Crystal	Method	Remark	Ea from the adsorbed reactant [eV]
splitting of surface-bound Ru(CH2C(CH)CH2)(CO)3 into surface-bound Ru(CO)3 and CH2C(CH)CH2 on ruthenium(0001)	optB88-vdW//rev-vdW-DF2	the same calculation in rev-vdW-DF2 missed its lab check; a ligand is bound by another atom than usual; only an estimate, as no saddle converged	0.41
Mo(C6H6)(CO)(ads) → Mo(CO)(ads) + C6H6(ads) on Mo(110)	optB88-vdW//rev-vdW-DF2	the same calculation in rev-vdW-DF2 missed its lab check; close to its periodic image, so may depend on the cell's size	0.68